DFT results

According to DFT-r2SCAN, Zn substituting for Si (site 2 of 2) in moganite (SiO2) (C2/c) (1 in 18) has an a-axis lattice constant of 13.89 Å, a b of 4.915 Å, a lattice parameter c of 8.729 Å, an average nearest-neighbor distance at the 4-coordinate dopant site of 1.849 Å and a change in cell volume per atom of 1.677 %.
At the DFT-r2SCAN level, Ga on the Nb site (12-fold site) in Nb3B2 (P4/mbm) (sublattice concentration 1/18) shows an a-axis lattice constant of 6.186 Å, a lattice parameter c of 3.290 Å, an average nearest-neighbor distance at the 12-coordinate dopant site of 2.734 Å and a change in cell volume per atom of -0.799 %.
At the DFT-r2SCAN level, B7P2As3Sb2 (R3m) shows an a-axis lattice constant of 3.433 Å and a lattice parameter c of 58.98 Å.
At the DFT-r2SCAN level, Sc4InBiN2 (P-6m2) shows an a-axis lattice constant of 3.329 Å and a lattice parameter c of 14.54 Å.
According to DFT-r2SCAN, Mo on the Ta site in TaNb2W5 (I4/mmm) (sublattice concentration 1/4) has an a-axis lattice constant of 4.535 Å, a lattice parameter c of 12.82 Å, an average nearest-neighbor distance at the 8-coordinate dopant site of 2.748 Å and a change in cell volume per atom of -0.338 %.
According to DFT-r2SCAN, SrRuSi3 (I4mm) has an a-axis lattice constant of 4.231 Å, a lattice parameter c of 10.14 Å, a mass density of 4.994 g/cm^3, a mean nearest-neighbor separation of 2.542 Å and a minimum interatomic distance of 2.382 Å.
According to DFT-r2SCAN, RaSr2S3 (P-3m1) has an a-axis lattice constant of 4.397 Å and a lattice parameter c of 10.86 Å.
According to DFT-r2SCAN, In6PSb5 (Cm) has an a-axis lattice constant of 15.12 Å, a b of 4.561 Å and a lattice parameter c of 12.89 Å.
According to DFT-r2SCAN, Si on the Ge site in Nb2BGe (P6_3/mmc) (sublattice concentration 1/8) has an a-axis lattice constant of 3.275 Å, a lattice parameter c of 12.77 Å, an average nearest-neighbor distance at the 6-coordinate dopant site of 2.689 Å and a change in cell volume per atom of -0.349 %.
At the DFT-PBEsol level, MnCo2 (Cmcm) shows an a-axis lattice constant of 2.422 Å, a b of 12.70 Å, a lattice parameter c of 3.880 Å, a mass density of 9.620 g/cm^3, a mean nearest-neighbor separation of 2.387 Å and a minimum interatomic distance of 2.377 Å.
At the rev-vdW-DF2 level, FeTaTe3 (P21/m) shows an a-axis lattice constant of 7.486 Å, a b of 3.552 Å, a lattice parameter c of 10.04 Å, a mass density of 8.199 g/cm^3, a mean nearest-neighbor separation of 2.668 Å and a lattice parameter β (conventional cell) of 109.9 °.
At the DFT-r2SCAN level, Hf2TaPt9 (P4/mmm) shows an a-axis lattice constant of 3.990 Å and a lattice parameter c of 12.02 Å.